DFT results

r2SCAN meta-GGA run on Sc2AgAl9 (#123) finished: mean net atomic charge of Sc from Bader analysis = 1.26 e, mean net atomic charge of Ag from Bader analysis = -1.02 e, mean net atomic charge of Al from Bader analysis = -0.17 e
r²SCAN+rVV10 run on C16H10Fe4O12S4 (#2) finished: mean net atomic charge of Fe from Bader analysis = 0.79 e, mean net atomic charge of H from Bader analysis = 0.05 e, mean net atomic charge of C from Bader analysis = 0.74 e, mean net atomic charge of O from Bader analysis = -1.19 e, mean net atomic charge of S from Bader analysis = -0.30 e
r2SCAN meta-GGA run on Ba2Pd5Ga4 (#69) finished: mean net atomic charge of Ba from Bader analysis = 1.29 e, mean net atomic charge of Pd from Bader analysis = -0.69 e, mean net atomic charge of Ga from Bader analysis = 0.22 e
r²SCAN+U+rVV10 run on RbCdMnBr5 (#15) finished: mean net atomic charge of Rb from Bader analysis = 0.86 e, mean net atomic charge of Cd from Bader analysis = 1.10 e, mean net atomic charge of Mn from Bader analysis = 1.31 e, mean net atomic charge of Br from Bader analysis = -0.66 e
r2SCAN meta-GGA run on Sc6NiAl2 (#189) finished: mean net atomic charge of Sc from Bader analysis = 1.25 e, mean net atomic charge of Ni from Bader analysis = -2.95 e, mean net atomic charge of Al from Bader analysis = -2.27 e
r2SCAN meta-GGA run on Ni2Zn3In (P6/mmm) finished: mean net atomic charge of Ni from Bader analysis = -0.33 e, mean net atomic charge of Zn from Bader analysis = 0.06 e, mean net atomic charge of In from Bader analysis = 0.46 e
r2SCAN meta-GGA run on Y3Fe8Ni (#166) finished: mean net atomic charge of Y from Bader analysis = 1.51 e, mean net atomic charge of Fe from Bader analysis = -0.43 e, mean net atomic charge of Ni from Bader analysis = -1.05 e
r²SCAN+U run on Fe2VO3(PO4) (#8) finished: mean net atomic charge of Fe from Bader analysis = 1.56 e, mean net atomic charge of V from Bader analysis = 2.33 e, mean net atomic charge of P from Bader analysis = 3.89 e, mean net atomic charge of O from Bader analysis = -1.34 e
r2SCAN meta-GGA run on Sc3AuC (#74) finished: mean net atomic charge of Sc from Bader analysis = 1.62 e, mean net atomic charge of Au from Bader analysis = -2.54 e, mean net atomic charge of C from Bader analysis = -2.33 e
r2SCAN meta-GGA run on NbPd6Te (#123) finished: mean net atomic charge of Nb from Bader analysis = 1.56 e, mean net atomic charge of Pd from Bader analysis = -0.27 e, mean net atomic charge of Te from Bader analysis = 0.08 e
r2SCAN meta-GGA run on CoAs (#194) finished: mean net atomic charge of Co from Bader analysis = 0.18 e, mean net atomic charge of As from Bader analysis = -0.18 e
r²SCAN+rVV10 run on Cs6SI2Br2 (C2/m) finished: mean net atomic charge of Cs from Bader analysis = 0.80 e, mean net atomic charge of S from Bader analysis = -1.49 e, mean net atomic charge of I from Bader analysis = -0.83 e, mean net atomic charge of Br from Bader analysis = -0.84 e
r2SCAN meta-GGA run on BaAu6Sn4 (#174) finished: mean net atomic charge of Ba from Bader analysis = 1.38 e, mean net atomic charge of Au from Bader analysis = -0.65 e, mean net atomic charge of Sn from Bader analysis = 0.64 e
r2SCAN meta-GGA run on La6RhIn3 (#58) finished: mean net atomic charge of La from Bader analysis = 1.09 e, mean net atomic charge of Rh from Bader analysis = -1.93 e, mean net atomic charge of In from Bader analysis = -1.54 e
r2SCAN meta-GGA run on KCrO3Cl (#14) finished: mean net atomic charge of K from Bader analysis = 0.90 e, mean net atomic charge of Cr from Bader analysis = 2.10 e, mean net atomic charge of Cl from Bader analysis = -0.52 e, mean net atomic charge of O from Bader analysis = -0.83 e
r2SCAN meta-GGA run on La2Cu2Si3 (#63) finished: mean net atomic charge of La from Bader analysis = 1.42 e, mean net atomic charge of Cu from Bader analysis = -0.22 e, mean net atomic charge of Si from Bader analysis = -0.80 e